Computed values

* AuInSe2 (R-3m): LDA formation energy -0.14 eV per atom
* ZrNiAgAl (P-6m2): r2SCAN+rVV10 formation energy -0.34 eV per atom
* Ca3ZnAg2 (P4/mmm): BLYP formation energy -0.42 eV per atom
* LiAuP2 (C2/m): PBEsol formation energy -0.33 eV per atom